Calculated properties

Ge$_{3}$Si$_{3}$N$_{8}$ (R3), neutral nitrogen-site vacancy (VN) (next to 3 Ge), 28-atom simulation cell; DFT (LDA); net spin magnetic moment per cell: 0.944 μB; maximum atom-resolved spin moment: 0.199 μB
scandium gallium aluminum nitride (Sc$_{4}$GaAl$_{3}$N$_{8}$) (Pm), neutral aluminum-site vacancy (VAl) (site 1 of 3), 32-atom simulation cell; DFT-r2SCAN (remark: doubtful: the moment doesn't fit the electron count, so bands are partly filled on this k-mesh); net spin magnetic moment per cell: 1.76 μB; maximum atom-resolved spin moment: 0.228 μB
Ca$_{4}$Te$_{3}$Se (Pm$\bar{3}$m), bismuth substitutional on calcium (BiCa) (next to 2 Se and 4 Te), 6.25% Bi substitution; DFT-PBEsol (remark: doubtful: the moment doesn't fit the electron count, so bands are partly filled on this k-mesh); net spin magnetic moment per cell: 0.778 μB; maximum atom-resolved spin moment: 0.189 μB
cristobalite-type BAsO4 (I-4), neutral As vacancy, 30-atom cell; PBEsol+D3(BJ); net spin magnetic moment per cell: 1 μB; maximum atom-resolved spin moment: 0.229 μB
indium aluminum antimonide (In$_{2}$AlSb$_{3}$) (Cm), titanium substitutional on indium (TiIn) (site 4 of 4), 25% Ti substitution; DFT-PBE; net spin magnetic moment per cell: 1 μB; maximum atom-resolved spin moment: 0.713 μB
tungsten oxide (WO$_{3}$) (Cmcm), neutral hydrogen interstitial defect (H$_\text{i}$), 32-atom simulation cell; DFT-r2SCAN; net spin magnetic moment per cell: 1 μB
GeSb$_{2}$S$_{2}$Te$_{2}$ (R3m), neutral antimony-site vacancy (VSb) (next to 6 Te), 28-atom simulation cell; DFT-r2SCAN (remark: doubtful); net spin magnetic moment per cell: 0.260 μB; maximum atom-resolved spin moment: 0.038 μB
corundum-type In$_{2}$O$_{3}$ (R$\bar{3}$c), cerium substitutional on indium (CeIn), 12.5% Ce substitution; DFT-PBEsol (remark: doubtful); net spin magnetic moment per cell: 0.467 μB; maximum atom-resolved spin moment: 0.467 μB
BN, carbon substitutional on nitrogen (CN) in a sheet, 11.1% C substitution; DFT-PBEsol; net spin magnetic moment per cell: 1 μB; maximum atom-resolved spin moment: 0.455 μB
Si$_{2}$GeN$_{4}$ (P2$_{1}$/m), sulfur substitutional on nitrogen (SN) (site 4 of 4), 1/16 substitution; PBE+D3(BJ); net spin magnetic moment per cell: 0.996 μB; maximum atom-resolved spin moment: 0.361 μB
tetragonal SnBaF4, neutral fluorine-site vacancy (next to 1 Sn), cell size N_atoms = 24; r2SCAN+D3(BJ) (remark: doubtful: the run may have ended in a false, metastable or unconverged electronic or spin state); net spin magnetic moment per cell: 0.333 μB; maximum atom-resolved spin moment: 0.083 μB
magnesium manganese oxide (Mg$_{3}$MnO$_{4}$) (C2/m), neutral oxygen-site vacancy (VO) (next to 5 Mg and 1 Mn), 32-atom simulation cell; DFT (LDA); net spin magnetic moment per cell: 0.000 μB; maximum atom-resolved spin moment: 4.705 μB
gallium aluminum nitride (GaAlN$_{2}$) (P3m1), neutral gallium self-interstitial (Ga$_\text{i}$), 36-atom simulation cell; DFT-PBEsol; net spin magnetic moment per cell: 1 μB; maximum atom-resolved spin moment: 0.186 μB
In$_{4}$TeSe$_{2}$S (P3m1), antimony substitutional on tellurium (SbTe), 1/4 substitution; PBE+D3(BJ) (remark: doubtful: the moment doesn't fit the electron count, so bands are partly filled on this k-mesh); net spin magnetic moment per cell: 0.557 μB; maximum atom-resolved spin moment: 0.117 μB
gallium aluminum phosphide (GaAl$_{4}$P$_{5}$) (Imm2), neutral aluminum-site vacancy (VAl) (site 1 of 2), 30-atom simulation cell; DFT-PBEsol (remark: doubtful: the moment doesn't fit the electron count, so bands are partly filled on this k-mesh); net spin magnetic moment per cell: 1.209 μB; maximum atom-resolved spin moment: 0.149 μB
rhombohedral GaF$_{3}$, sulfur substitutional on fluorine (SF), 16.7% S substitution; DFT-PBE; net spin magnetic moment per cell: 1 μB; maximum atom-resolved spin moment: 0.949 μB